Simulation summary

InGaO3 II by DFT-r2SCAN => density 6.71 g/cm³, energy above competing phases -2 meV/atom, cohesive energy 4.72 eV/atom
HoNi2Si2 (I4/mmm) by DFT-r2SCAN (remark: 4f levels left out) => calculated band gap 0.00 eV